First-principles data

When the reaction cyclo[CCCCHCHCH]* → CCHCHCHCC* on Si-terminated tetragonal WSi2(112) is calculated with harmonic transition-state theory on optB88-vdW//rev-vdW-DF2 (remark: the same calculation in rev-vdW-DF2 missed its lab check on barriers; the barrier may be too low, as DFT didn't follow the whole path), the log10 k_f(200 °C) in s⁻¹ is -16.9, the log10 k_f(300 °C) in s⁻¹ is -11.5, the log10 k_f(400 °C) in s⁻¹ is -7.8 and the log10 of the reverse rate constant in s⁻¹ at 300 °C is -4.0.